{"formula": "TaV3Ga4", "sg": "Cm", "xc": "r²SCAN", "mean separation ⟨d⟩ between tantalum and its 11 closest neighbors [Å]": 2.745, "mean separation ⟨d⟩ between vanadium and its 11 closest neighbors [Å]": 2.728}